Calculated properties

1. gaseous Sn(OH)(dmap), name: (1-dimethylamino-2-propoxo)(hydroxo)tin: G0W0@ωB97X-D3(BJ)//ωB97X-D3(BJ) (remark: not checked against measurements) ionisation energy of occupied level 2, counted from the highest, degenerate levels grouped 9.3 eV, ionisation energy of occupied level 3, counted from the highest, degenerate levels grouped 9.8 eV, ionisation energy of occupied level 4, counted from the highest, degenerate levels grouped 10.4 eV, ionisation energy of occupied level 5, counted from the highest, degenerate levels grouped 10.9 eV, ionisation energy of occupied level 6, counted from the highest, degenerate levels grouped 12.2 eV, ionisation energy of occupied level 7, counted from the highest, degenerate levels grouped 12.6 eV
2. C* on I-precovered, Al/Co-terminated CoAl(110) (3.3 I/nm²), periodic surface cell of 0.91 square nanometres: rev-vdW-DF2 (remark: this method missed its lab check on clean surfaces) formation energy with CH<sub>4</sub>(g) and H<sub>2</sub>(g) as reference states 1.55 eV, adsorption energy difference from the bare surface (positive if weaker) 0.08 eV
3. Mo (Im-3m), ordered alloy with In on 1 of 16 Mo sites, neutral Mo15In cell of symmetry Pm-3m: PBEsol average lattice constant a (per host unit cell) 3.148 Å
4. isolated Ag adatom on the bare TaC(100) surface: RPBE (remark: the same calculation in r2SCAN+rVV10 missed its lab check on barriers) hopping barrier along the easiest diffusion direction 0.032 eV
5. reaction Ru(CH3)Cp(CO)2* → Ru(cyclo[CCHCHCHCH])(CH3)(CO)2* + H* on Ru(0001) precovered with 6.3 CH3 per nm², periodic surface cell of 1.59 square nanometres: harmonic transition-state theory on rev-vdW-DF2 (remark: this method missed its lab check on clean surfaces' barriers; the layer rearranges into a higher form than its reference, and a lower one may exist; the search may have missed a lower arrangement of the layer; may be too fast, as any rise to the separated fragments isn't counted) 200 °C forward rate constant, log10(k/s⁻¹) 9.0, 300 °C forward rate constant, log10(k/s⁻¹) 9.7, 400 °C forward rate constant, log10(k/s⁻¹) 10.2
6. cubic boron monoarsenide, substitutional Te impurity at the As site (TeAs): DD-RSH-CAM (remark: a further charge may be stable; this method missed its lab check) max. stable charge state q 1 e, lower limit of the stable charge states 0.00 e
7. formation of Pt(CH<sub>3</sub>)<sub>2</sub>(NH<sub>2</sub>)<sub>2</sub>(CO)<sub>2</sub> from Pt(CH<sub>3</sub>)<sub>2</sub>(CO)<sub>2</sub> and N<sub>2</sub>H<sub>4</sub> by gas-phase oxidative addition: CCSD(T)//ωB97X-D3(BJ) (remark: the same calculation in ωB97M-V missed its lab check on transition metals' reaction enthalpies) molar reaction enthalpy Δ<sub>r</sub>H at T = 298 K 31.7 kJ/mol
8. SiH<sub>3</sub>SiH<sub>2</sub>SiH<sub>2</sub> adsorbate on Ni/Si-terminated NiSi(111) with a preadsorbed iPr-amd density of 1.3 nm⁻², 1.54 nm² cell, iPr-amd: N,N'-diisopropylacetamidinate: RPBE//rev-vdW-DF2 (remark: the same calculation in rev-vdW-DF2 missed its lab check on clean surfaces) formation energy with SiH<sub>4</sub>(g) and H<sub>2</sub>(g) as reference states 0.82 eV
9. a regular Si-O bond near the interface of amorphous SiO2 on β-Ga2O3(-201), 1.7 Å into the amorphous SiO2 from interface 1, total charge 0, reaction: Si-O + a free H atom → Si• + H-O: r2SCAN (remark: one path at one site in one model; the bonds that change differ from those named; an end point may not be fully relaxed; a higher saddle may be missing; more than one step, with one saddle converged; not checked against measurements) E<sub>TS</sub> vs. neutral site + free H atom 0.88 eV
10. a-In–Ga–Zn–O with cation ratio In:Ga:Zn = 3:2:1, O atom (bonded to 2 In and 1 Zn; 3.25 Å from the defect) at interstitial H (charge -1; as a hydroxyl; nearest metals Ga at 2.4 Å, In at 2.8 Å, Zn at 2.9 Å, Zn at 3.0 Å and Ga at 3.6 Å): HSE06 on r²SCAN geometries (remark: such values missed their lab check; a learned potential made the glass; it may ionize in a larger cell; metals trap two of the electrons, and in HSE06 such forms are almost never as stable as charge +1; includes a lasting rearrangement of the glass) C_Q(¹⁷O) 6.10 MHz
11. α-aluminium trifluoride (R-3c, #167), substitutional Nb impurity at the Al site (NbAl): DD-RSH-CAM (remark: less sure for a partly filled d or f shell; the host's gap may be too wide) ε(2−/1−) − E<sub>v</sub> 14.86 eV, E<sub>c</sub> − ε(2−/1−) 0.66 eV
12. thermal ALD of Ir on Ir(100) using Ir(C<sub>2</sub>H<sub>4</sub>)<sub>2</sub>(acac) and O<sub>3</sub>, doses: 10 Pa for 2 s then 100 Pa for 10 s, with 5 s purges, acac: acetylacetonate: a mean-field microkinetic model on optB88-vdW//rev-vdW-DF2 (worse than guessing on published processes) (remark: this model missed its lab check; the precursor already loosens a ligand as it lands; the model has no sink for the precursor's carbon, so any that stays limits growth; self-limited growth) net number of Ir atoms deposited per unit area per cycle at 100 °C 2.1 atoms/nm², net number of Ir atoms deposited per unit area per cycle at 200 °C 2.1 atoms/nm², net number of Ir atoms deposited per unit area per cycle at 300 °C 2.1 atoms/nm²